DFT results

tetragonal ScLiO₂ in No. 129; DFT (r2SCAN); density: 3.36 g/cm³; cohesive energy: 5.86 eV/atom
rhombohedral InCd₃Y₄ in No. 166; DFT (r2SCAN); density: 6.40 g/cm³; energy above competing phases: 0 meV/atom; cohesive energy: 3.22 eV/atom; states at Fermi level: 0.84 per eV per atom